At the DFT-r2SCAN level, the (11-20) surface of TaNb2VN4 [P-6m2] (5.8 Å film) (remark: doubtful) shows a net spin moment of 0.03 μB/atom. At the PBEsol+SOC level, the hexagonal Ni3Mg(10-10) surface [#194] (8.9 Å thick film) shows a net spin moment of 0.28 μB/atom. At the DFT-r2SCAN level, VSnS4 [Imma] shows a net spin moment of 0.18 μB/atom. According to r2SCAN+SOC, MnFePt2Ni8 [C2/m] has a net spin moment of 1.12 μB/atom. At the DFT-PBEsol level, tetragonal MnYSiN [#129] shows a net spin moment of 0.30 μB/atom. At the HISS level, the (010) surface of HfMnO4 [P2/c] (5.1 Å film) (remark: not the ground state) shows a net spin moment of 0.50 μB/atom. At the DFT-PBEsol level, the (311) surface of L12 MnNi3 [Pm-3m] (5.3 Å film) shows a net spin moment of 1.35 μB/atom. At the DFT-PBEsol level, the tetragonal Ni4CoSc5(110) surface [#123] (8.8 Å thick film) shows a net spin moment of 0.00 μB/atom. At the vdW-DF2 level, a slab model of the (110) surface of Al2CoIr (with a thickness of about 10 Å) shows a net spin moment of 0.00 μB/atom. According to DFT-r2SCAN, NbCo2Ga [Fm-3m] has a net spin moment of 0.50 μB/atom. Experimentally, it has a saturation moment per atom of 0.347 μB (L2_1). At the DFT-PBEsol level, the rhombohedral PtFe3(0001) surface [#166] (5.2 Å thick film) shows a net spin moment of 2.17 μB/atom. According to DFT (LDA), monoclinic ordered Mn2Co4AlSn0.5Si0.5 [#12] has a net spin moment of 1.13 μB/atom.